Computed values

Formula & System & Functional & Remark & Highest overall climb for the wall to pass the defect (easier direction) [eV] & Highest overall climb for the wall to pass the defect (harder direction) [eV] \\
\hline
Si substituting for Hf paired with an O vacancy at the 180° domain wall on (100) in polar orthorhombic (Pca2₁) HfO2 & with the tetragonal pattern reversed and the polar layers in register, charge 0, defect at (0, 0, 0) and (0.25, -0.25, 0.25) of the non-polar parent's cell, 3-fold O site, one defect per 51 Å² of wall, wall moving with oxygen crossing the cation plane & r2SCAN+rVV10 & not checked against measurements; the defect partly reverses its neighbours; a well on the path isn't counted & 0.880 & 1.383 \\
Al substituting for Zr paired with an O vacancy at the 180° domain wall on (010) in polar orthorhombic (Pca2₁) ZrO2 & with the tetragonal pattern kept and the polar layers in register, charge +1, defect at (0, 0, 0) and (0.25, -0.25, -0.25) of the non-polar parent's cell, 3-fold O site, one defect per 54 Å² of wall, wall moving with oxygen staying in its cation tetrahedron & PBEsol on r2SCAN+rVV10 geometries & not checked against measurements; the wall slides freely from some places; uncorrected for its images' field, which can attract the wall & 0.297 & 0.399 \\